First-principles data

compound	space group	case	theory	electron effective mass m* [mₑ]
CaBaHfZrO6	Pm	+1% uniaxial strain along [100]	GGA-PBEsol	0.66
calcite-type gallium borate	-	-	GGA-PBE	0.58